bare CoSi2(111), ending in a Si-Co-Si trilayer, surface Co atom (bonded to 7 Si, and to C of the adsorbate; 0.5 Å below the adsorbate-free surface's top heavy atom) beside reacted hexafluorobutadiene (split into C4F5 (on Co and Si) and F (on Si)), coverage 0.91 per nm² by r²SCAN+rVV10 (remark: other products may be lower) → minimum Co–Si bond length 2.28 Å, largest bond length d(Co–Si) 2.40 Å, Co(surface)-C(adsorbate) bond distance 2.00 Å